Relaxed structures from a DFT study of the aqueous cleavage of the Zr-O bond of Zr(OH)3-OZr(OH)3 (a cluster model of ZrO2) by acetic acid; 3 further explicit waters

They can include metastable forms and fragments. Learned potentials proposed many of the starting structures.

The reactants' complex (2 C, 16 H, 12 O and 2 Zr atoms, singlet), relaxed in B3LYP-D4 in a continuum of water:
32
pbc="F F F"
O 3.911 1.694 -0.998
Zr 2.819 0.173 -1.692
O 3.934 -0.097 -3.369
O 1.786 -1.651 -2.724
O 1.016 1.011 -1.769
Zr -0.821 0.488 -1.288
O -1.877 1.725 -2.441
O -1.052 1.919 0.479
O 0.079 -0.792 0.446
O -2.902 -0.295 2.367
C -1.933 0.013 3.115
C -2.04 -0.237 4.603
O -0.85 0.533 2.683
O 2.735 -0.99 -0.024
O -0.806 -1.235 -2.378
O -2.702 -0.263 -0.208
H 4.717 2.169 -1.238
H 4.708 0.469 -3.51
H 0.784 -1.599 -2.65
H -2.772 2.086 -2.401
H -0.988 1.459 1.378
H 1.066 -0.914 0.395
H -3.045 -1.124 -0.495
H -1.963 0.724 5.136
H -2.985 -0.729 4.867
H -1.192 -0.859 4.931
H 3.088 -1.887 0.056
H -0.136 -0.434 1.339
H 1.991 -1.771 -3.663
H -1.371 -2.011 -2.26
H -2.754 -0.254 0.811
H -0.448 2.679 0.502

The products' complex (2 C, 16 H, 12 O and 2 Zr atoms, singlet), relaxed in B3LYP-D4 in a continuum of water:
32
pbc="F F F"
O 0.425 -4.211 -0.192
Zr -0.832 -2.655 -0.214
O -2.075 -3.27 -1.652
O 0.717 -1.757 -1.631
O 0.253 -1.356 1.256
Zr 1.619 1.958 -0.585
O 1.241 0.735 -2.171
O 3.571 2.467 -0.604
O 2.065 0.305 0.633
O -0.612 1.541 0.14
C -0.431 2.102 1.275
C -1.475 2.012 2.342
O 0.677 2.688 1.463
O -1.937 -3.116 1.406
O 0.944 3.704 -1.286
O -1.804 -0.647 -0.626
H 1.177 -4.416 -0.765
H -2.833 -2.831 -2.06
H 0.89 -0.781 -1.838
H 0.772 1.032 -2.965
H 3.909 3.319 -0.915
H -0.26 -0.961 1.977
H 0.99 -0.677 0.997
H -2.474 2.162 1.909
H -1.442 0.99 2.757
H -1.286 2.732 3.147
H -2.827 -3.491 1.36
H 2.632 0.399 1.412
H 1.564 -2.217 -1.724
H 0.446 4.499 -1.06
H -1.405 0.21 -0.295
H -2.198 -0.468 -1.493

An intermediate (2 C, 16 H, 12 O and 2 Zr atoms, singlet), relaxed in B3LYP-D4 in a continuum of water:
32
pbc="F F F"
O 3.399 1.476 -0.88
Zr 1.959 0.71 -2.104
O 2.623 1.428 -3.858
O 0.184 -0.087 -3.41
O 0.436 1.39 -1.051
Zr -1.134 0.649 -0.077
O -2.33 2.245 0.003
O 0.022 1.112 1.816
O 0.154 -1.383 0.18
O -2.309 -0.451 1.387
C -2.256 -0.862 2.61
C -3.414 -1.706 3.078
O -1.308 -0.583 3.375
O 2.22 -1.237 -1.564
O -1.852 -0.355 -1.715
O 2.691 1.074 1.694
H 4.34 1.577 -1.081
H 2.103 1.857 -4.551
H -0.629 -0.285 -2.856
H -2.214 3.165 -0.272
H 3.04 0.205 1.942
H 0.944 -1.438 -0.425
H 3 1.219 0.758
H -3.488 -2.603 2.443
H -3.297 -2.002 4.127
H -4.35 -1.139 2.951
H 2.213 -1.965 -2.204
H 0.489 -1.531 1.077
H 0.31 -0.832 -4.017
H -2.264 -1.231 -1.706
H 1.021 1.07 1.783
H -0.301 0.513 2.545

An intermediate (2 C, 16 H, 12 O and 2 Zr atoms, singlet), relaxed in B3LYP-D4 in a continuum of water:
32
pbc="F F F"
O -0.927 -3.404 0.097
Zr -1.227 -1.927 1.416
O -2.892 -2.561 2.364
O -2.76 -0.944 0.005
O 0.059 -0.555 0.313
Zr 0.057 1.535 -0.319
O 0.413 3.33 -1.113
O -0.607 2.149 1.521
O 2.119 1.611 0.756
O 1.337 0.72 -1.872
C 2.566 0.402 -2.081
C 2.886 -0.166 -3.44
O 3.461 0.548 -1.218
O 0.15 -2.537 2.736
O -1.772 1.163 -1.141
O -1.541 -0.005 2.63
H -1.261 -3.569 -0.794
H -3.788 -2.198 2.369
H -3.651 -0.783 0.348
H 0.941 3.704 -1.83
H -0.054 2.644 2.144
H 2.776 1.191 0.119
H 0.796 -1.058 -0.067
H 3.953 -0.404 -3.534
H 2.285 -1.075 -3.603
H 2.595 0.561 -4.214
H 0.362 -2.234 3.629
H 2.175 1.115 1.588
H -2.469 -0.103 -0.475
H -2.343 1.821 -1.562
H -1.205 0.874 2.257
H -2.434 0.153 2.972

An intermediate (2 C, 16 H, 12 O and 2 Zr atoms, singlet), relaxed in B3LYP-D4 in a continuum of water:
32
pbc="F F F"
O 0.395 -0.601 -4.091
Zr -0.551 -0.78 -2.322
O -2.031 -2.021 -2.965
O -1.759 -0.942 -0.322
O 0.135 0.837 -1.329
Zr 1.163 1.382 0.243
O 0.272 3.112 0.738
O 2.332 1.357 2.266
O 2.179 -0.676 0.191
O -0.243 0.216 1.56
C -0.379 -0.082 2.808
C -1.59 -0.903 3.172
O 0.444 0.267 3.681
O 0.782 -2.104 -1.456
O 2.835 2.162 -0.585
O -2.167 0.832 -2.919
H 1.174 -0.058 -4.274
H -2.968 -2.076 -2.74
H -1.272 -0.548 0.451
H 0.331 3.639 1.546
H -2.705 0.69 -3.714
H 2.338 -1.137 1.029
H -1.883 1.76 -2.943
H -1.506 -1.891 2.692
H -1.674 -1.029 4.258
H -2.497 -0.424 2.774
H 1.273 -2.75 -1.982
H 1.686 -1.321 -0.422
H -2.093 -1.805 -0.038
H 3.628 1.675 -0.846
H 1.695 1.003 2.96
H 2.657 2.215 2.58

An intermediate (2 C, 16 H, 12 O and 2 Zr atoms, singlet), relaxed in B3LYP-D4 in a continuum of water:
32
pbc="F F F"
O -3.407 -0.625 0.331
Zr -2.339 0.919 1.049
O -2.035 2.462 -0.237
O -0.892 0.496 2.438
O -0.669 -0.011 -0.309
Zr 1.643 0.812 -0.649
O 0.659 2.52 -0.64
O 1.531 0.738 1.623
O 1.407 0.406 -2.645
O 1.978 -1.311 -0.342
C 1.358 -2.371 0.038
C 2.192 -3.614 0.208
O 0.126 -2.389 0.265
O -3.645 1.727 2.238
O 3.552 1.366 -0.572
O -1.239 0.025 -2.89
H -4.327 -0.776 0.59
H 2.077 0.059 2.049
H -1.045 0.682 3.376
H -0.315 2.626 -0.515
H 0.591 0.635 2.005
H 1.883 -0.326 -3.063
H -1.016 -0.031 -1.254
H 2.736 -3.82 -0.727
H 1.574 -4.477 0.482
H 2.947 -3.433 0.991
H -0.264 0.208 -2.984
H -4.28 2.124 2.842
H -2.546 3.281 -0.164
H 3.923 2.229 -0.339
H -1.682 0.851 -3.136
H -0.474 -0.981 -0.061

An intermediate (2 C, 16 H, 12 O and 2 Zr atoms, singlet), relaxed in B3LYP-D4 in a continuum of water:
32
pbc="F F F"
O -2.376 -1.764 -0.395
Zr -2.62 0.182 -0.017
O -1.592 0.706 -1.936
O -3.181 0.175 1.897
O -0.362 0.002 0.778
Zr 1.707 1.016 -0.089
O 2.18 1.042 1.876
O 0.899 0.33 -1.905
O 3.38 1.783 -0.861
O 2.308 -1.115 0.02
C 1.746 -2.245 0.217
C 2.587 -3.478 0.015
O 0.538 -2.353 0.562
O -4.373 0.537 -0.898
O 0.485 2.681 -0.098
O -2.01 2.334 0.319
H -1.572 -2.292 -0.272
H 0.716 3.464 -0.619
H -3.203 0.85 2.588
H 2.28 0.329 2.52
H -2.234 2.711 1.184
H 4.131 2.124 -0.354
H -0.062 -0.991 0.743
H 3.505 -3.399 0.616
H 2.892 -3.53 -1.043
H 2.037 -4.388 0.284
H 1.076 -0.571 -2.21
H -5.166 0.945 -0.525
H -1.759 1.587 -2.306
H -0.563 0.555 -1.968
H -1.017 2.537 0.153
H -0.378 0.235 1.722

An intermediate (2 C, 16 H, 12 O and 2 Zr atoms, singlet), relaxed in B3LYP-D4 in a continuum of water:
32
pbc="F F F"
O -1.017 -3.035 -0.645
Zr -0.462 -2.075 1.034
O -1.799 -2.77 2.36
O -2.158 -0.559 0.448
O 0.85 -0.69 -0.021
Zr 1.224 1.435 -0.412
O 1.163 3.389 -0.915
O 0.235 1.791 1.421
O 2.89 1.469 1.207
O -0.998 1.289 -1.099
C -0.696 0.875 -2.272
C -1.754 0.396 -3.211
O 0.535 0.841 -2.564
O 1.094 -3.238 1.542
O 3.031 1.081 -1.316
O -0.106 -0.446 2.577
H -1.64 -2.714 -1.312
H -2.146 -2.439 3.198
H -2.624 -0.156 1.196
H 0.443 4.003 -0.713
H 0.625 2.423 2.042
H 3.728 1.066 0.927
H 1.43 -1.21 -0.601
H -1.385 0.367 -4.244
H -2.03 -0.627 -2.902
H -2.652 1.024 -3.131
H 1.137 -3.89 2.254
H 2.688 1.126 2.092
H -1.841 0.192 -0.116
H 2.988 0.958 -2.275
H -0.77 -0.37 3.279
H 0.018 0.496 2.172

An intermediate (2 C, 16 H, 12 O and 2 Zr atoms, singlet), relaxed in B3LYP-D4 in a continuum of water:
32
pbc="F F F"
O -1.25 -2.667 1.148
Zr 0.639 -1.936 1.422
O 1.138 -2.762 3.17
O -0.288 -0.261 2.71
O 0.325 -0.417 -0.107
Zr 0.594 1.721 -0.32
O 2.556 1.343 0.082
O -0.209 2.061 1.51
O -1.609 -1.905 -1.467
O -1.631 1.67 -1.2
C -1.191 1.366 -2.349
C -2.101 1.142 -3.516
O 0.075 1.222 -2.479
O 1.525 -3.208 0.161
O 0.792 3.586 -0.944
O 2.558 -0.708 1.68
H -1.989 -2.422 1.724
H 1.431 -2.472 4.043
H -0.298 0.668 2.319
H 3.237 2.028 0.155
H -0.931 2.679 1.696
H -1.668 -2.268 -0.548
H -0.299 -0.833 -0.748
H -2.247 0.054 -3.627
H -3.078 1.613 -3.349
H -1.64 1.514 -4.441
H 1.674 -3.147 -0.792
H -2.406 -1.366 -1.581
H 0.017 -0.182 3.626
H 0.806 4.229 -1.662
H 2.814 -0.459 2.58
H 2.654 0.116 1.104

An intermediate (2 C, 16 H, 12 O and 2 Zr atoms, singlet), relaxed in B3LYP-D4 in a continuum of water:
32
pbc="F F F"
O -2.205 1.976 0.492
Zr -0.79 2.779 -1.137
O -1.443 0.814 -2.106
O -2.461 3.602 -1.901
O 0.545 1.399 -0.084
Zr 0.588 -0.647 0.66
O 2.279 -0.609 -1.029
O -0.513 -1.296 -0.973
O -0.955 0.159 1.78
O 1.446 -2.827 0.5
C 0.655 -3.27 1.388
C 0.699 -4.695 1.844
O -0.167 -2.441 1.903
O 0.467 3.067 -2.684
O 2.175 -0.363 1.861
O -0.18 4.314 0.004
H -2.586 2.64 1.085
H -2.391 0.704 -2.273
H -1.107 -0.06 -1.7
H 2.023 -0.114 -1.825
H -0.2 -1.951 -1.612
H -1.771 1.259 1.077
H 1.45 1.74 -0.169
H 1.298 -4.737 2.77
H 1.175 -5.335 1.09
H -0.312 -5.054 2.08
H 0.518 2.54 -3.493
H -1.48 -0.46 2.308
H -3.392 3.467 -1.68
H 3.08 -0.7 1.817
H 0.434 4.315 0.75
H 3.12 -0.217 -0.743

A reactant or product on its own (2 C, 6 H, 5 O and 1 Zr atoms, singlet), relaxed in B3LYP-D4 in a continuum of water:
14
pbc="F F F"
C 0.56 2.11 0.666
C 1.433 0.944 1.057
O 2.454 1.072 1.732
O 1.041 -0.237 0.634
Zr -0.405 -1.227 -0.434
O -0.014 -3.153 -0.309
O -0.324 -0.606 -2.298
O -2.162 -0.815 0.343
H 0.969 3.056 1.042
H 0.473 2.147 -0.431
H -0.453 1.953 1.068
H -0.568 -3.861 0.052
H -0.106 -1.088 -3.109
H -2.897 -0.294 -0.013
